First-principles data

DFT (r2SCAN) run on MgRu2Ge in Cmcm finished: field gradient Vzz (Mg) = -0.97 ×10²¹ V/m², field gradient's asymmetry (Mg) = 0.84, quadrupole coupling size (Mg) = 4.66 MHz, highest NQR line (Mg) = 1.27 MHz, field gradient Vzz (Ru) = 1.65 ×10²¹ V/m², field gradient's asymmetry (Ru) = 0.66
r²SCAN+rVV10 run on RbBe2InCl6 in C2/c finished: field gradient Vzz (Rb) = 3.29 ×10²¹ V/m², field gradient's asymmetry (Rb) = 0.83, quadrupole coupling size (Rb) = 10.6 MHz, highest NQR line (Rb) = 5.88 MHz, field gradient Vzz (Be) = 0.97 ×10²¹ V/m², field gradient's asymmetry (Be) = 0.08
r²SCAN+rVV10 run on Rb2BaCdBi2 in Pmc21 finished: field gradient Vzz (Ba) = 4.37 ×10²¹ V/m², field gradient's asymmetry (Ba) = 0.16, quadrupole coupling size (Ba) = 24.9 MHz, highest NQR line (Ba) = 12.5 MHz, field gradient Vzz (Cd) = -3.88 ×10²¹ V/m², field gradient's asymmetry (Cd) = 0.78
DFT (r2SCAN) run on Zr3RhAu2Zn3 in P-62m finished: field gradient Vzz (Zr) = -1.08 ×10²¹ V/m², field gradient's asymmetry (Zr) = 0.47, quadrupole coupling size (Zr) = 4.60 MHz, highest NQR line (Zr) = 1.33 MHz, field gradient Vzz (Rh) = 9.41 ×10²¹ V/m², field gradient's asymmetry (Rh) = 0.00